Calculated properties

With LAK on r²SCAN geometries, we obtain for an O vacancy holding two H (charge +1; as two H on metals; the missing O was bonded to 2 In, 1 Ga and 1 Zn; nearest metals Ga at 2.1 Å, In at 2.2 Å, Zn at 2.3 Å, In at 2.5 Å and Zn at 3.2 Å) in non-crystalline InGaZnO₄ (remark: not checked against measurements; a learned potential made the glass; the structure isn't a minimum in HSE06; this form is never the stable one in HSE06) a standard deviation of the whole ESR pattern from In, Ga and H hyperfine splittings of 15.5 mT, a standard deviation of the whole ESR pattern from In, Ga and H hyperfine splittings (without the nucleus that adds most) of 8.7 mT and a participation ratio of the spin (as a share of a cell of about 170 atoms) of 0.043.